Simulation summary

corundum (aluminium oxide), vacancy on the oxygen sublattice paired with a fluorine dopant on an oxygen site, charge 0, spin 1/2, about C1 symmetry, nucleus: Al with 3 O at 1.87 to 2.05 Å, with the most spin / DD-PBE0 on HSE06 geometries (remark: the isotropic part lacks core polarization) / ²⁷Al Fermi contact coupling A_iso 95.4 MHz / ²⁷Al anisotropic hyperfine constant b (A∥ = a + 2b) 33.5 MHz
Si:HfO2 in the non-polar Pbcn phase, 6.25% Si on cation sites, epitaxially strained to the (111) plane of the polar phase at +2% biaxial strain, in its own lowest-energy orientation, single Hf30Si2O64 SQS / r2SCAN+rVV10 / Q_Bader(Si), mean 3.31 e / Q_Bader(Hf), mean 2.74 e / Q_Bader(O), mean -1.39 e
reaction Mo((CH3)3CN)2(N(CH3)2)* → Mo((CH3)3CN)2* + N(CH3)2* on Mo(321) / harmonic transition-state theory on r2SCAN+rVV10//rev-vdW-DF2 (remark: the same calculation in rev-vdW-DF2 missed its lab check on barriers) / log10 of the forward rate coefficient in s⁻¹ at 200 °C 7.7 / log10 of the forward rate coefficient in s⁻¹ at 300 °C 8.7 / log10 of the forward rate coefficient in s⁻¹ at 400 °C 9.5 / lg(k_rev/s⁻¹) at 300 °C, site-normalised, unit coverages -3.6
amorphous In-Ga-Zn oxide (In:Ga:Zn = 4:1:1), In atom (bonded to 5 O at 2.10 to 2.24 Å), defect-free, quenched sample 4 / HSE06 on r2SCAN geometries (remark: such values missed their lab check, which had only other elements; a learned potential made the glass) / ¹¹⁵In quadrupolar coupling constant C_Q 259 MHz
gaseous Si(OMe)2(OtBu), name: (tert-butoxo)dimethoxosilicon / ωB97M-V//ωB97X-D3(BJ) / Si(3p) character of the attached electron's orbital at the anion's equilibrium geometry 37 % / Si(3s) character of the attached electron's orbital at the anion's equilibrium geometry 29 % / O(2p) character of the attached electron's orbital at the anion's equilibrium geometry 21 % / C(2p) character of the attached electron's orbital at the anion's equilibrium geometry 6 % / rms radius of the anion orbital holding the extra electron after geometry relaxation 1.8 angstrom
amorphous In-Ga-Zn-O (In:Ga:Zn = 2:2:1), O atom (bonded to 4 In; 3.04 Å from the defect) at interstitial H (charge +1; as a hydroxyl; nearest metals Ga at 2.5 Å, Ga at 2.5 Å, In at 2.6 Å, Ga at 2.7 Å and In at 3.1 Å) / r2SCAN (remark: not checked against measurements; a learned potential made the glass; without the cell's charged background, about 0.2 eV higher per unit of positive charge; with the core hole its sign may differ) / initial-state oxygen 1s core-electron binding energy minus its mean value in the film without defects 0.22 eV / change in the atom's initial-state O 1s binding energy on introducing the defect 0.02 eV
orthorhombic hafnium dioxide (HfO2) (Pca2_1), carbon dopant on an oxygen site, most stable configuration of each charge state / HSE06 (remark: not checked against measurements) / defect relaxation volume in charge state -1 at EF = E_VBM 5.1 Å^3 / defect relaxation volume in charge state -1 at EF = E_CBM 3.7 Å^3
otherwise H-terminated GaN(0001), reaction Al(CH3)3(g) + NH2* → NH(Al(CH3)2)* + CH4(g) (exchange with a surface group; the two bonds swap partners) at a surface Ga atom, θ_H = 0.75 ML, neighbouring Ga site occupied by H, cell area 1.05 nm² / RPBE//r2SCAN+rVV10 (remark: not checked against measurements; other bonds change too; the surface rearranged as it relaxed) / energy change on going from the separated reactants to the separated products -0.94 eV / reaction energy to the adsorbed product state, referenced to the separated reactants, before desorption -0.88 eV / desorption energy of the volatile product -0.06 eV